formula & symmetry & theory & net magnetic moment [μB per atom] \\
\hline
Li3Zn & R-3m & DFT-r2SCAN & 0.00 \\